DFT results

Crystal  Case  Theory  Remark  log10 of the net turnover frequency in s⁻¹ at 150 °C, neglecting competing reactions  log10 of the net turnover frequency in s⁻¹ at 250 °C, neglecting competing reactions  log10 of the net turnover frequency in s⁻¹ at 350 °C, neglecting competing reactions  log10 of the net turnover frequency in s⁻¹ at 450 °C, neglecting competing reactions
α-cristobalite SiO2(101) with 4.9 single silanols per nm²  reaction O-H* + SiMe3(NMe2) → O-SiMe3* + HNMe2 (SiMe3(NMe2) = (dimethylamino)trimethylsilane), 1.63 nm² cell, gas at 10 Pa  transition-state theory on rev-vdW-DF2//r2SCAN+rVV10  this method missed its lab check on sticking probabilities  -0.2  -0.6  -0.9  -1.1